At the r2SCAN+U level, NiO5ZnZr in Pbam shows a crystallographic density D_x of 6.09 g/cc and an energy relative to the most stable decomposition products of 92 meV per atom.

According to r2SCAN+rVV10, ZnBe2Te3 in Cc has a crystallographic density D_x of 5.34 g/cc, an energy relative to the most stable decomposition products of 9 meV per atom and a cohesive energy (E_coh) of 3.30 eV/atom.

At the r2SCAN+rVV10 level, As4Fe2Ni2Pd in P2_1/m shows a crystallographic density D_x of 8.39 g/cc, an energy relative to the most stable decomposition products of 102 meV per atom, a cohesive energy (E_coh) of 4.20 eV/atom and a density of states at the Fermi level of 0.47 per eV per atom.

At the revTPSS level, Ti2Mn3Sb in P-3m1 shows a crystallographic density D_x of 7.82 g/cc and a density of states at the Fermi level of 0.44 per eV per atom.

According to r2SCAN+rVV10, BeTe2Zn in Pna2_1 has a crystallographic density D_x of 5.46 g/cc, an energy relative to the most stable decomposition products of 10 meV per atom and a cohesive energy (E_coh) of 3.13 eV/atom.

At the r2SCAN+rVV10 level, CuF8Ta in Immm shows a crystallographic density D_x of 5.15 g/cc, an energy relative to the most stable decomposition products of 212 meV per atom and a cohesive energy (E_coh) of 4.52 eV/atom.

At the r2SCAN+rVV10 level, AsInSe3 in Pnma shows a crystallographic density D_x of 5.42 g/cc and a cohesive energy (E_coh) of 3.14 eV/atom.

At the r2SCAN+U level, NiPtGeO5 in P-3 shows a crystallographic density D_x of 8.41 g/cc and an energy relative to the most stable decomposition products of 76 meV per atom.

At the r2SCAN level, Ba3F16Mg4Sr in Cm shows a crystallographic density D_x of 4.39 g/cc, an energy relative to the most stable decomposition products of 14 meV per atom and a cohesive energy (E_coh) of 5.21 eV/atom.

At the r2SCAN+rVV10 level, Sn5Te4 in P-43m shows a crystallographic density D_x of 6.04 g/cc, an energy relative to the most stable decomposition products of 191 meV per atom, a cohesive energy (E_coh) of 3.10 eV/atom and a density of states at the Fermi level of 0.45 per eV per atom.

At the r2SCAN level, O7SrW2 in P4/mmm shows a crystallographic density D_x of 6.54 g/cc, an energy relative to the most stable decomposition products of 237 meV per atom and a cohesive energy (E_coh) of 6.18 eV/atom.

According to r2SCAN+rVV10, RuO4 (ruthenium(VIII) oxide) in C2/c (no spin) has a crystallographic density D_x of 3.82 g/cc and a cohesive energy (E_coh) of 4.30 eV/atom. Experimentally, RuO4 (monoclinic, C2/c) has a density of 3.29 g/cm³ (298 K).

According to r2SCAN, LiTcO4 (lithium pertechnetate) in P2_1/c has a crystallographic density D_x of 3.35 g/cc, an energy relative to the most stable decomposition products of -168 meV per atom and a cohesive energy (E_coh) of 4.99 eV/atom.

According to r2SCAN+rVV10, Bi5Ge2 in R-3m has a crystallographic density D_x of 9.68 g/cc, an energy relative to the most stable decomposition products of 174 meV per atom, a cohesive energy (E_coh) of 2.81 eV/atom and a density of states at the Fermi level of 0.50 per eV per atom.

At the r2SCAN+rVV10 level, Co5SiP2 in P1 shows a crystallographic density D_x of 7.27 g/cc, an energy relative to the most stable decomposition products of 49 meV per atom, a cohesive energy (E_coh) of 5.03 eV/atom and a density of states at the Fermi level of 0.38 per eV per atom.

According to r2SCAN+rVV10, N2O7Pt in P312 has a crystallographic density D_x of 4.51 g/cc, an energy relative to the most stable decomposition products of 66 meV per atom and a cohesive energy (E_coh) of 3.85 eV/atom.

At the r2SCAN level, As3BaLa3S in Pmmn shows a crystallographic density D_x of 5.51 g/cc, an energy relative to the most stable decomposition products of 11 meV per atom and a cohesive energy (E_coh) of 5.15 eV/atom.

At the r2SCAN level, YNi2Au3 in P-3m1 shows a crystallographic density D_x of 13.15 g/cc, an energy relative to the most stable decomposition products of 195 meV per atom, a cohesive energy (E_coh) of 4.26 eV/atom and a density of states at the Fermi level of 0.62 per eV per atom.

At the r2SCAN+rVV10 level, InPt2ScTe5 in P3m1 shows a crystallographic density D_x of 8.32 g/cc, an energy relative to the most stable decomposition products of 97 meV per atom, a cohesive energy (E_coh) of 4.16 eV/atom and a density of states at the Fermi level of 0.25 per eV per atom.

At the r2SCAN level, Ta3Te in P2_1/m shows a crystallographic density D_x of 12.20 g/cc, an energy relative to the most stable decomposition products of 68 meV per atom, a cohesive energy (E_coh) of 6.67 eV/atom and a density of states at the Fermi level of 0.58 per eV per atom.

According to r2SCAN+U, FeHNiO6Te in P2_1 has a crystallographic density D_x of 5.67 g/cc and an energy relative to the most stable decomposition products of 0 meV per atom.

According to r2SCAN, Co2Hf2N5Nb in Cm has a crystallographic density D_x of 9.72 g/cc, an energy relative to the most stable decomposition products of 75 meV per atom and a cohesive energy (E_coh) of 6.34 eV/atom.

According to r2SCAN+U, GaIrO5Ti in Cc has a crystallographic density D_x of 7.67 g/cc.

At the r2SCAN level, Hf6V2Ge in P1 shows a crystallographic density D_x of 11.81 g/cc, an energy relative to the most stable decomposition products of 62 meV per atom, a cohesive energy (E_coh) of 5.89 eV/atom and a density of states at the Fermi level of 0.75 per eV per atom.